- Sr3BeN2O (P4/mmm): DFT-PBEsol (remark: without LO-TO splitting) maximum zone-center phonon frequency (no LO-TO splitting) 1202 cm-1
- scandium hafnium oxide ScHfO (P4/nmm): SevenNet-0 (machine-learned potential) (remark: without LO-TO splitting) maximum zone-center phonon frequency (no LO-TO splitting) 436 cm-1